{"formula": "tetragonal MoRhCo₆", "sg": "P4/mmm", "xc": "PBEsol+DMFT", "calculated band gap [eV]": 0.0}
{"formula": "VSiC2", "sg": "P3m1", "case": "+0.5% uniaxial strain along [11-20]", "xc": "LDA", "calculated band gap [eV]": 0.0}